Within RPBE, Al segregated at the Σ7 (321)[-111] symmetric tilt grain boundary in fcc Ir (one solute per 0.83 nm² of boundary area) (remark: only its sign in r2SCAN was checked against measurements) is found to have a Rice-Wang change in the work of separation per solute atom (negative if embrittling) (solute left where the cleavage finds it) of -0.30 eV.
An H atom (neighbours Ga at 1.66 Å (which has 3 O), Ga at 1.84 Å (4 O); nearest O at 2.69 and 2.72 Å) at an O vacancy holding one H (charge 0; as H on metal; the missing O was bonded to 1 In and 2 Ga; nearest metals Ga at 1.7 Å, Ga at 2.1 Å, In at 3.0 Å, Ga at 3.2 Å and Ga at 3.3 Å) in amorphous In-Ga-Zn-O (In:Ga:Zn = 1:4:1) was studied in LAK on r2SCAN geometries (remark: a learned potential made the glass; it may ionize in a larger cell; this form is never the stable one in HSE06), where its net s spin on the atom (in its PAW sphere) equals 0.002 electrons.
Within ωB97M-V/SMD//B3LYP-D4, the aqueous cleavage of the Si-O bond of Si(OH)3-OGa(OH)2(H2O) (a cluster model of a silicate of Ga) by HF (3 further explicit waters, etchant at 1 mol/L, associative path) (remark: this method missed its lab check; the metal has fewer neighbors than in many solids, so may react far more easily than its film; the metal may hold too few waters; forms with a further bridge, which can be much lower, were left out) is found to have a continuum solvation part of the Gibbs energy barrier at 25 °C of -1.0 kJ/mol, a thermal enthalpy part of the Gibbs energy barrier at 25 °C of -7.1 kJ/mol and an entropic (-TΔS) part of the Gibbs energy barrier at 25 °C of 14.0 kJ/mol.
the reaction TaH3(cyclo[CCHCHCHCH])(Cp)* → TaH3(Cp)* + cyclo[CCHCHCHCH]* on N-terminated ε-TaN(10-11) was studied in rev-vdW-DF2 (remark: the saddle has no imaginary mode on a rigid slab; the barrier may be too low, as DFT didn't follow the whole path), where its Ta-C distance in the transition state (breaking bond) equals 3.45 Å, its net Bader charge on the adsorbate in the transition state equals -0.80 e and its zero-point correction to the forward barrier equals -0.03 eV.
Within r²SCAN, an O atom (bonded to 2 Ga and 1 Zn; 3.02 Å from the defect) at an O vacancy holding one H (charge -1; as H on metal; the missing O was bonded to 3 Ga; nearest metals Ga at 1.7 Å, Ga at 1.8 Å, Ga at 2.2 Å, Zn at 2.9 Å and Ga at 3.1 Å) in a-Ga-Zn-O (cation ratio Ga:Zn = 2:1) (remark: not checked against measurements; a learned potential made the glass; metals trap two of the electrons; without the cell's charged background, about 0.2 eV higher per unit of positive charge; with the core hole its sign may differ) is found to have an initial-state O 1s binding-energy shift (relative to its element's mean in the defect-free film) of -0.01 eV and an initial-state O 1s binding-energy shift (relative to the same atom without the defect) of -0.06 eV.
Within LDA on r2SCAN+rVV10 geometries, a shorted capacitor of polar (Pca21) HfO2 (001) between W(110) electrodes (8 cation planes thick, bcc W strained to fit the film, abrupt single-domain model, polarization counted from cubic fluorite, with 1/2 O added and 1/2 H added for each outermost cation at its top interface, polarized toward the top interface) (remark: not checked against measurements) is found to have an out-of-plane electric field in the film (negative if it opposes the polarization) of 1.5 MV/cm.
MoO2Cl2 on Si-precovered (8.9 nm⁻²), Si-terminated Mo3Si(110) (slab cell with a surface area of 1.35 nm²) was studied in rev-vdW-DF2 (remark: this method missed its lab check on clean surfaces; an adsorbed state may be short-lived), where its adsorption energy (negative if bound) equals -2.54 eV.
The band of the Si-O stretch of OH bonded to Si (mixed with the bend of OH bonded to Si; the lower in wavenumber of 2 such; 2 modes per cell) at the reacting site after the step O-SiH2I* + H2O → O-SiH2(OH)* + HI (earlier: SiH2I2 binds at O-H and loses I as HI) on Q³ α-cristobalite SiO2(101) surface (4.9 SiOH nm⁻²) (1.6 nm² per periodic cell) was studied in GGA-PBEsol (remark: the product may have lower forms), where its mean length of the stretching bonds equals 1.651 Å.
Within binary-encounter-Bethe (BEB) theory on G0W0 levels//ωB97X-D3(BJ), gaseous SnClI (name: chloroiodotin) (remark: this method missed its lab check) is found to have a peak total electron-impact ionization cross section of 13.7 Å².
Within ωB97M-V/SMD//B3LYP-D4, the transition state in the aqueous cleavage of the Hf-O bond of Hf(OH)3-OAl(OH)2(H2O) (a cluster model of doped or mixed HfO2) by HCl (3 further explicit waters, etchant at 1 mol/L, its parts already together, direct path with no adduct; at this point: Hf-Cl forms and Hf-O breaks) is found to have a Hf-O Wiberg bond order (bond to the leaving group) of 0.12, an intrinsic atomic orbital charge on the central Hf of 1.68 e, an intrinsic atomic orbital charge on the leaving O of -0.90 e and a Hf-Cl Wiberg bond order (forming bond) of 0.43.
Within PBEsol on HSE06 geometries, a Cu interstitial complexed with substitutional N on the O site (Cu_i–N_O) in monoclinic HfO2 (charge -1, spin 1/2, on the O site with 4 Hf at a mean 2.20 Å, about C1 symmetry, nucleus: Hf with 7 O at 2.03 to 2.29 Å, 4.3 Å from the atom with the most spin) (remark: hardly checked against measurements for such a metal; this charge is never the stable one; the orbital term is left out, and may be large; the isotropic part lacks core polarization) is found to have an isotropic ¹⁷⁷Hf hyperfine coupling a of 44.6 MHz and an axial ¹⁷⁷Hf hyperfine coupling b (A∥ = a + 2b) of 1.41 MHz.
Substitutional Ir on the Al site (IrAl) in wurtzite AlN (space group P6_3mc, No. 186) (charge -1, spin 3/2, about C3v symmetry, nucleus: Al with 4 N at 1.84 to 1.91 Å, 3.01 Å from the atom with the most spin, mean of 3 alike) was studied in PBEsol on HSE06 geometries, where its quadrupole coupling eQVzz/h of ²⁷Al equals -4.43 MHz and its net spin on the atom (in its Voronoi cell) equals 0.016 electrons.